{"formula": "Al2Cu", "sg": "P-3m1", "case": "+1.5% biaxial strain parallel to (11-20)", "xc": "PBEsol", "density of states within about 0.2 eV of the Fermi level [states/eV per atom]": 0.245, "mean Fermi velocity [10⁵ m/s]": 10.20, "energy relative to the unstrained cell [meV/atom]": 3.644, "mean in-plane stress, positive in tension [GPa]": 2.871}
{"formula": "Fe2Co3Ni3", "sg": "P-4m2", "xc": "PBEsol", "density of states within about 0.2 eV of the Fermi level [states/eV per atom]": 0.793, "spin polarisation near the Fermi level [%]": -59.82, "largest spin moment on one atom [μB]": 2.803}